Q: What does HSE06+D3(BJ) give for Ga1 I1 Se1 in C2/m?
A: The theoretical band gap is 1.88 eV.

Q: What does HISS give for TaPd2 in Immm (-2.25% uniaxial strain along [001], other dimensions held)?
A: The theoretical band gap is 0.00 eV.

Q: What does GGA-PBEsol give for In3AlP3As in Pmm2 (on the lattice of Ga3AlP3As)?
A: The theoretical band gap is 0.99 eV.

Q: What does SCAN give for Ag1 Zn5 in P4/mmm (lattice parameters set to Au$_{5}$Ag values)?
A: The theoretical band gap is 0.00 eV.

Task: estimate the rMGGAC result for ordered CdS$_{0.25}$Se$_{0.25}$Te$_{0.5}$ in P3m1.
Answer: theoretical band gap 1.28 eV

Task: estimate the HSE result for MgZnTe2 in I-42d (-0.5% biaxial strain in the (110) plane).
Answer: theoretical band gap 2.71 eV

Q: What does TPSSh give for ordered ZnSnS$_{1.5}$Se$_{0.5}$ in R3m?
A: The theoretical band gap is 0.54 eV.

Task: estimate the r2SCAN+D3(BJ) result for ordered KSrAs$_{0.5}$P$_{0.5}$ in P-4m2.
Answer: theoretical band gap 1.57 eV

Task: estimate the HSE result for GeSn3S7Se in P3m1.
Answer: theoretical band gap 0.80 eV

Task: estimate the rev-vdW-DF2 result for ZrAgGa2 in P4/mmm.
Answer: theoretical band gap 0.00 eV

Task: estimate the LAK result for KMg4Sb3 in R-3m (+1% biaxial strain in the (0001) plane).
Answer: theoretical band gap 1.08 eV

Q: What does rVV10 give for S4 Se4 Ta1 V3 in P3m1?
A: The theoretical band gap is 0.00 eV.

Task: estimate the DD-RSH-CAM result for Ba2SrSeO6 in Fm-3m.
Answer: theoretical band gap 6.34 eV

Q: What does HSE give for Al2 Ga1 In3 N6 in P3m1?
A: The theoretical band gap is 1.61 eV.

Task: estimate the GGA-PBEsol result for Be2Zn3S2Te3 in R3m.
Answer: theoretical band gap 0.68 eV

Q: What does HSE give for Mo1 Nb1 W4 in C2/m (uniaxially strained by -3% along [010])?
A: The theoretical band gap is 0.00 eV.

Q: What does DFT-LDA give for Be1 Mg3 Te4 in P-43m?
A: The theoretical band gap is 2.44 eV.

Task: estimate the HISS result for La1 Pt2 Sc1 Zn1 in I-4m2.
Answer: theoretical band gap 0.00 eV

Task: estimate the PBEsol+SOC result for Ca2 Ga1 Sn1 in Amm2.
Answer: theoretical band gap 0.00 eV

Task: estimate the optPBE-vdW result for Al1 Cu1 Ir1 Zn1 in I-4m2 (lattice parameters set to IrCuZnGa values).
Answer: theoretical band gap 0.00 eV

Q: What does PBEsol+U give for F6 Lu1 Rh1 in R-3?
A: The theoretical band gap is 1.88 eV.

Q: What does HISS give for Cu3 S4 Sb1 in I-42m (lattice parameters set to Cu$_{3}$SbSe$_{4}$ values) (remark: doubtful)?
A: The theoretical band gap is 0.59 eV.
When unstrained Cu3 S4 Sb1 (famatinite, I-42m) is measured, the band gap is 0.74 eV (298 K).

Task: estimate the B3LYP+SOC result for ordered Mg$_{0.5}$Hg$_{0.5}$Te in P-4m2 ((001) in-plane biaxial strain of +0.5%).
Answer: theoretical band gap 1.21 eV

Task: estimate the HSE result for Mg1 O4 Se1 in I-4 ((001) in-plane biaxial strain of -0.75%).
Answer: theoretical band gap 6.29 eV